At the r²SCAN level, PbMg2O4 (space group Fd-3m, no. 227) shows a shear modulus of 55 GPa and a Young's modulus of elasticity of 146 GPa.

According to r²SCAN, CoPdGa (space group Pnma, no. 62) has a shear modulus of 57 GPa and a Young's modulus of elasticity of 152 GPa.

According to r²SCAN, Na2BeO2 (space group Ibam, no. 72) has a shear modulus of 49 GPa and a Young's modulus of elasticity of 124 GPa.

According to r²SCAN, CaVO2 (space group R-3m) has a shear modulus of 97 GPa and a Young's modulus of elasticity of 241 GPa.

At the r²SCAN level, BaSr7Ti4Tc4O24 (space group P4/mmm, no. 123) shows a shear modulus of 106 GPa and a Young's modulus of elasticity of 268 GPa.

According to r2SCAN+U, Cu3Be2O5 (space group P4_2/mmc, no. 131) has a shear modulus of 52 GPa and a Young's modulus of elasticity of 143 GPa.

According to r2SCAN+rVV10, Cu2MgGeSe4 (space group Pmn2_1, no. 31) has a shear modulus of 24 GPa and a Young's modulus of elasticity of 64 GPa.

At the PBEsol level, FePdAs (space group P4/nmm, no. 129) shows a shear modulus of 34 GPa and a Young's modulus of elasticity of 97 GPa.

At the r2SCAN+rVV10 level, Zn2SiTe4 (space group I-4, no. 82) shows a shear modulus of 24 GPa and a Young's modulus of elasticity of 59 GPa.

According to r2SCAN+U, LiFe(SO4)F (space group P2_1/c, no. 14) has a shear modulus of 23 GPa and a Young's modulus of elasticity of 61 GPa.

At the r2SCAN+U level, CaLaMo2O7 (space group C2/c, no. 15) shows a shear modulus of 88 GPa and a Young's modulus of elasticity of 226 GPa.

At the PBEsol level, HfTiMn3SiH3 (space group P63mc) shows a shear modulus of 95 GPa and a Young's modulus of elasticity of 244 GPa.

At the PBEsol level, YFe (space group Pnma, no. 62) shows a shear modulus of 35 GPa and a Young's modulus of elasticity of 93 GPa.

At the r2SCAN+rVV10 level, MgTe (space group P6_3/mmc, no. 194) shows a shear modulus of 12 GPa and a Young's modulus of elasticity of 33 GPa.

According to r²SCAN, MnAuGe (space group Cmcm, no. 63) has a shear modulus of 16 GPa and a Young's modulus of elasticity of 45 GPa.

At the r2SCAN+U level, FeMoF6 (space group P2/m, no. 10) shows a shear modulus of 27 GPa and a Young's modulus of elasticity of 64 GPa.

At the r²SCAN level, ZrB2P2 (space group P-6m2, no. 187) shows a shear modulus of 95 GPa and a Young's modulus of elasticity of 235 GPa.

At the r²SCAN level, LaCoB4 (space group Pbam, no. 55) shows a shear modulus of 120 GPa and a Young's modulus of elasticity of 293 GPa.

At the r²SCAN level, TaFe3 (space group Cmcm) shows a shear modulus of 81 GPa and a Young's modulus of elasticity of 213 GPa.

According to r²SCAN, HfZr3W2Re6 (space group Cm, no. 8) has a shear modulus of 75 GPa and a Young's modulus of elasticity of 206 GPa.

According to r²SCAN, L21 ScPt2In has a shear modulus of 27.5 GPa and a Young's modulus of elasticity of 78 GPa.

At the r²SCAN level, WSiC2 (space group P63/mmc) shows a shear modulus of 285.6 GPa and a Young's modulus of elasticity of 668 GPa.

At the r²SCAN level, rocksalt BaSe shows a shear modulus of 23 GPa and a Young's modulus of elasticity of 57 GPa.

According to r²SCAN, Y2Cu3 (space group Cmcm, no. 63) has a shear modulus of 17.3 GPa and a Young's modulus of elasticity of 48.3 GPa.